Au₆InSn (I4/mmm) by r²SCAN => calculated electronic band gap 0.00 eV
HfP₂S₈ (C2/m) by HSE06 => calculated electronic band gap 1.73 eV